Simulation summary

DFT (PBEsol) run on rhombohedral LaYPS (#160) finished: density of states within about 0.2 eV of the Fermi level = 0.332 states/eV per atom, mean Fermi velocity = 7.090 10⁵ m/s, shear modulus (Hill average) = 52.93 GPa, Young's modulus (Hill average) = 132.5 GPa, elastic constant C11 = 155.6 GPa, elastic constant C12 = 45.41 GPa